[r²SCAN] TiCo3 in I4/mmm: site magnetic moment (max.) = 1.61 Bohr magnetons, saturation magnetisation μ_0M_s = 0.91 T, magnitude of the spin polarisation P at the Fermi energy = 65 %
[r²SCAN] Gd2MgO4 in Fd-3m: site magnetic moment (max.) = 6.85 Bohr magnetons, saturation magnetisation μ_0M_s = 0.00 T, energy by which FM order is favored over the best competing order = -3 meV per magnetic atom
[r2SCANh] Ca5P3 in C2/m (remark: the magnetic order is undecided): site magnetic moment (max.) = 0.06 Bohr magnetons, saturation magnetisation μ_0M_s = 0.06 T
[r2SCAN+U] NiCoIr2O6 in I4_1/amd (remark: the magnetic order is undecided): site magnetic moment (max.) = 2.50 Bohr magnetons, saturation magnetisation μ_0M_s = 0.30 T, magnitude of the spin polarisation P at the Fermi energy = 96 %, energy by which FM order is favored over the best competing order = -29 meV per magnetic atom
[r²SCAN] cubic Laves phase CaNi2 (remark: the magnetic order is undecided): site magnetic moment (max.) = 0.25 Bohr magnetons, saturation magnetisation μ_0M_s = 0.10 T, magnitude of the spin polarisation P at the Fermi energy = 16 %, energy by which FM order is favored over the best competing order = 3 meV per magnetic atom
[r2SCAN+rVV10] Rh2WO7 in P21/c: site magnetic moment (max.) = 0.37 Bohr magnetons, saturation magnetisation μ_0M_s = 0.00 T, magnitude of the spin polarisation P at the Fermi energy = 0.00 %, energy by which FM order is favored over the best competing order = -13 meV per magnetic atom
[r²SCAN] LiSr3Ni2N3 in Cccm: site magnetic moment (max.) = 0.68 Bohr magnetons, saturation magnetisation μ_0M_s = 0.00 T, energy by which FM order is favored over the best competing order = -1 meV per magnetic atom
[r²SCAN] Cr3Ni2C in P4132: site magnetic moment (max.) = 1.99 Bohr magnetons, saturation magnetisation μ_0M_s = 0.00 T, magnitude of the spin polarisation P at the Fermi energy = 0.00 %, energy by which FM order is favored over the best competing order = -125 meV per magnetic atom
[r2SCAN+U+rVV10] BiNi2AlO6 in R3: site magnetic moment (max.) = 1.68 Bohr magnetons, energy by which FM order is favored over the best competing order = -2 meV per magnetic atom
[r²SCAN] CuNiF8 in C2/c: site magnetic moment (max.) = 1.17 Bohr magnetons, energy by which FM order is favored over the best competing order = -14 meV per magnetic atom
[r2SCAN+U] Ru2VO5 in P1: site magnetic moment (max.) = 1.39 Bohr magnetons, saturation magnetisation μ_0M_s = 0.00 T
[r²SCAN] CrTa17N9 in Cm: site magnetic moment (max.) = 2.37 Bohr magnetons, energy by which FM order is favored over the best competing order = -24 meV per magnetic atom